Calculated properties

Calculations on monoclinic PbSiSn2 (space group C2/m, No. 12) with r2SCAN yield a mean separation ⟨d⟩ between lead and its 4 closest neighbors of 2.824 Å.